DFT results

Bi-doped Si (Fd-3m, 3.12 at.% substitutional Bi, 1.5×10²¹ cm⁻³), periodic arrangement of neutral dopant atoms, cell size and shape as in the undoped r2SCAN bulk / r²SCAN (remark: the same calculation in HSE06 missed its lab check) / relative SOC correction to m_opt for the undoped host with rigid bands at the same electron concentration n 0.0 %
SnO2 (P42/mnm) with Ta on 2.08% of the Sn sites (5.7×10²⁰ cm⁻³), periodic array of neutral dopants, at the undoped r2SCAN lattice / r²SCAN (remark: the same calculation in HSE06 missed its lab check) / relative SOC correction to m_opt for the undoped host with rigid bands at the same electron concentration n 0.0 %
ZnO (P63mc) with Si on 2.08% of the Zn sites (8.8×10²⁰ cm⁻³), periodic array of neutral dopants, at the undoped r2SCAN lattice / r²SCAN (remark: the same calculation in HSE06 missed its lab check) / relative SOC correction to m_opt for the undoped host with rigid bands at the same electron concentration n 0.0 %
F-43m InAs host with tin incorporated at 1.56% of the indium lattice positions (2.8×10²⁰ cm⁻³), periodic neutral dopants, pristine r2SCAN+rVV10 cell / r²SCAN (remark: the same calculation in HSE06 missed its lab check) / relative SOC correction to m_opt for the undoped host with rigid bands at the same electron concentration n 0.0 %
heavily S-doped GaN (P6₃mc) at a doping level of 9.2×10²⁰ cm⁻³ (2.08% of N replaced), periodic arrangement of neutral dopant atoms, cell size and shape as in the undoped r2SCAN bulk / r²SCAN (remark: the same calculation in HSE06 missed its lab check) / relative SOC correction to m_opt for the undoped host with rigid bands at the same electron concentration n 0.0 %
3C-SiC (space group F-43m) with 1.56% of the Si atoms replaced by Sb (7.6×10²⁰ cm⁻³), periodic arrangement of neutral dopant atoms, cell size and shape as in the undoped r2SCAN bulk / r²SCAN (remark: the same calculation in HSE06 missed its lab check) / relative SOC correction to m_opt for the undoped host with rigid bands at the same electron concentration n 0.0 %
heavily aluminum-doped Si3Ge (P-4m2) with 12.5% germanium-site substitution (1.5×10²¹ cm⁻³), ordered alloy host at its undoped r2SCAN lattice constants, with a periodic neutral impurity array / r²SCAN (remark: the same calculation in HSE06 missed its lab check) / change in m_opt with SOC relative to without SOC (undoped host, RBA, matched hole density) 2 %
F-43m GaAs host with sulfur incorporated at 3.12% of the arsenic lattice positions (6.9×10²⁰ cm⁻³), periodic arrangement of neutral dopant atoms, cell size and shape as in the undoped r2SCAN bulk / r²SCAN (remark: the same calculation in HSE06 missed its lab check) / relative SOC correction to m_opt for the undoped host with rigid bands at the same electron concentration n 0.0 %
3C-SiC (F-43m) with P on 1.56% of the C sites (7.6×10²⁰ cm⁻³), periodic array of neutral dopants, at the undoped r2SCAN lattice / r²SCAN (remark: the same calculation in HSE06 missed its lab check) / relative SOC correction to m_opt for the undoped host with rigid bands at the same electron concentration n 0.0 %
2H-WS2 (P63/mmc) with Nb on 4.17% of the W sites (7.7×10²⁰ cm⁻³), bulk layered crystal, periodic array of neutral dopants, at the undoped r2SCAN+rVV10 lattice / r2SCAN on r2SCAN+rVV10 geometries (remark: the same calculation in HSE06 missed its lab check) / change in m_opt with SOC relative to without SOC (undoped host, RBA, matched hole density) 0.0 %
2H-WS2 (P63/mmc) with P on 1.56% of the S sites (5.7×10²⁰ cm⁻³), bulk layered crystal, periodic array of neutral dopants, at the undoped r2SCAN+rVV10 lattice / r2SCAN on r2SCAN+rVV10 geometries (remark: the same calculation in HSE06 missed its lab check) / change in m_opt with SOC relative to without SOC (undoped host, RBA, matched hole density) 1 %
4H-SiC (P63mc) with N on 0.781% of the C sites (3.8×10²⁰ cm⁻³), periodic array of neutral dopants, site beside 4 Si (hexagonal), at the undoped r2SCAN lattice, site symmetry 3m / r²SCAN (remark: the same calculation in HSE06 missed its lab check; another form is close in energy, and other methods may prefer it) / relative SOC correction to m_opt for the undoped host with rigid bands at the same electron concentration n 0.0 %
heavily Nb-doped ZnO (P6₃mc) at a doping level of 8.8×10²⁰ cm⁻³ (2.08% of Zn replaced), periodic array of neutral dopants, at the undoped r2SCAN lattice, site symmetry m / r²SCAN (remark: the same calculation in HSE06 missed its lab check; another form is close in energy, and other methods may prefer it) / relative SOC correction to m_opt for the undoped host with rigid bands at the same electron concentration n 0.0 %
InAs (F-43m) with Ge on 6.25% of the As sites (1.1×10²¹ cm⁻³), periodic array of neutral dopants, at the undoped r2SCAN+rVV10 lattice / r²SCAN (remark: the same calculation in HSE06 missed its lab check) / change in m_opt with SOC relative to without SOC (undoped host, RBA, matched hole density) 20 %
F-43m InP host with beryllium incorporated at 3.7% of the indium lattice positions (7.3×10²⁰ cm⁻³), periodic neutral dopants, pristine r2SCAN+rVV10 cell / r²SCAN (remark: the same calculation in HSE06 missed its lab check) / change in m_opt with SOC relative to without SOC (undoped host, RBA, matched hole density) 7 %
F-43m GaAs host with silicon incorporated at 3.7% of the arsenic lattice positions (8.1×10²⁰ cm⁻³), periodic arrangement of neutral dopant atoms, cell size and shape as in the undoped r2SCAN bulk / r²SCAN (remark: the same calculation in HSE06 missed its lab check) / change in m_opt with SOC relative to without SOC (undoped host, RBA, matched hole density) 23 %
F-43m InAs host with tellurium incorporated at 3.7% of the arsenic lattice positions (6.6×10²⁰ cm⁻³), periodic neutral dopants, pristine r2SCAN+rVV10 cell / r²SCAN (remark: the same calculation in HSE06 missed its lab check) / relative SOC correction to m_opt for the undoped host with rigid bands at the same electron concentration n 0.0 %
3C-SiC (space group F-43m) with 0.926% of the Si atoms replaced by Te (4.5×10²⁰ cm⁻³), periodic arrangement of neutral dopant atoms, cell size and shape as in the undoped r2SCAN bulk / r²SCAN (remark: the same calculation in HSE06 missed its lab check) / relative SOC correction to m_opt for the undoped host with rigid bands at the same electron concentration n 0.0 %
F-43m GaAs host with silicon incorporated at 3.7% of the gallium lattice positions (8.1×10²⁰ cm⁻³), periodic arrangement of neutral dopant atoms, cell size and shape as in the undoped r2SCAN bulk / r²SCAN (remark: the same calculation in HSE06 missed its lab check) / relative SOC correction to m_opt for the undoped host with rigid bands at the same electron concentration n 0.0 %